Calculated properties

Compound	Space group	Case	Theory	Calculated minimum direct energy gap [eV]
MgLa₂O₄	I4/mmm	+1.5% shear strain between [110] and [001]	LDA	2.457